When H1 O2 Rh1 (Pmn21, orthorhombic) is calculated with r2SCAN, the CBM effective mass is 1.80 m0.

We ran r2SCAN+rVV10 on rock-salt BaTe (Fm-3m) and found that its CBM effective mass is 0.38 m0.

When FrYSe4 (P4/nbm) is calculated with r2SCAN+rVV10, the CBM effective mass is 0.50 m0.

When RbC4O2N2H3S (C2/m, monoclinic) is calculated with r2SCAN, the CBM effective mass is 3.00 m0.